Calculated properties

According to DFT (PBEsol), trigonal GaAlPSb (space group P3m1) (under +3.38% shear between [0001] and [11-20]) has a lowest optical phonon at the zone centre (negative if imaginary) of 51.30 cm⁻¹. At the PET-OMat-S (machine-learned potential) level, monoclinic TiAl5TaFe2 (space group Cm) shows a bulk modulus of 111 GPa. At the rVV10 level, C2H6Cl5SeTa (space group Cmc21) shows a computed band gap of 2.08 eV. At the DFT (PBEsol) level, CaBi2O6 (space group P-31m) (+0.5% biaxial strain in the (10-10) plane) shows a mean electron mass of 0.33 m_e. At the hybrid DFT (HSE06) level, CaLaSn4 (space group F-43m) (remark: doubtful) shows a density of states within about 0.2 eV of the Fermi level of 0.749 states/eV per atom. According to HSEsol, triclinic Sr3Au2Sn3Pb (space group P-1) (P1 ordered phase, 0% dissimilar pairs) has a density of states within about 0.4 eV of the Fermi level of 0.334 states/eV per atom. At the revTPSS level, orthorhombic In2GaAlN4 (space group Amm2) ([100] axis strained uniaxially by +0.5%) shows a computed smallest direct gap of 0.522 eV. According to mBJ, ScHfNO2 (space group I212121) (-1% biaxial strain in the (001) plane) has a mean electron mass of 0.81 m_e. At the r2SCAN+rVV10 level, Tl2CrFCl3 (space group Immm) shows a largest spin moment on one atom of 3.284 μB. At the v2-sregTM level, Co7Al (space group Fm-3m) (-0.8% biaxial strain in the (001) plane) shows a net moment of 1.35 μB/atom. At the DFT (r2SCAN) level, MoW3 (space group Cmcm) shows a density of states within about 0.2 eV of the Fermi level of 0.472 states/eV per atom. At the DFT (PBEsol) level, orthorhombic Fe5Co5PtNi (space group Imm2) (+1% equibiaxial strain in (001), other strain components zero) shows a density of states within about 0.4 eV of the Fermi level of 0.864 states/eV per atom, a spin polarisation near the Fermi level of -60.24 %, a largest spin moment on one atom of 2.906 μB and a mean in-plane stress, positive in tension of 4.271 GPa. At the DFT (PBEsol) level, rhombohedral WPd2Au (space group R-3m) shows a lowest optical phonon at the zone centre (negative if imaginary) of 51.59 cm⁻¹. According to hybrid DFT (HSE06), monoclinic K2PbCd2Te4 (space group C2/m) has a computed smallest direct gap of 2.042 eV. At the HSE12s level, monoclinic BaEu2Cu6Al3 (space group C2/m) (biaxially strained by +2.4% in the (010) plane) shows a computed band gap of 0.00 eV. According to DFT (r2SCAN), orthorhombic PbGe2SSe2 (space group Imm2) (pressurized to 4 GPa) has an onset of strong absorption (10 per μm) of 1.127 eV, a reflectance at 589 nm of 54.59 %, a refractive index at 589 nm of 5.234, an extinction coefficient at 589 nm of 2.691, a refractive index at 193 nm of 1.020 and an extinction coefficient at 193 nm of 1.877. At the r2SCAN+rVV10 level, rhombohedral Ge3SiC6 (space group R3m) shows a density of states within about 0.2 eV of the Fermi level of 0.129 states/eV per atom. According to DFT (r2SCAN), trigonal ScAl6GaN8 (space group P3m1) (+3.6% [0001] uniaxial strain, lateral dimensions fixed) has a median energy of the optical transitions of 8.419 eV, an energy relative to the unstrained cell of 15.51 meV/atom and a uniaxial stress, positive in tension of 12.70 GPa. At the PET-OMat-S (machine-learned potential) level, tetragonal YRh2P2 (space group P4/nmm) ([001] axis strained uniaxially by -1%) shows a volume of 16.1 Å³/atom. At the DFT (PBEsol) level, SiSn (space group P3m1) shows a shear modulus (Hill average) of 37.94 GPa, a Young's modulus (Hill average) of 94.48 GPa, an elastic constant C11 of 118.2 GPa, an elastic constant C12 of 39.28 GPa and an elastic constant C13 of 27.85 GPa. According to HSE06+D3, monoclinic SiH4 (space group C2/c) has an onset of strong absorption (10 per μm) of 8.209 eV, a reflectance at 589 nm of 4.229 %, a refractive index at 589 nm of 1.518, an extinction coefficient at 589 nm of 0.000, a refractive index at 193 nm of 1.764 and an extinction coefficient at 193 nm of 0.000. At the PBEsol+D3(BJ) level, orthorhombic Sr3SiH2 (space group Cmcm) (remark: doubtful: it includes the strain energy of another functional's geometry) shows an energy of formation of -0.47 eV/atom. At the TM level, rhombohedral Ge3Sc2Se3Te3 (space group R3m) shows a density of states within about 0.4 eV of the Fermi level of 0.209 states/eV per atom. At the MACE-MPA-0 (machine-learned potential) level, tetragonal CaNiGa6 (space group P4/mmm) (remark: without LO-TO splitting) shows a top optical phonon of 244 cm-1.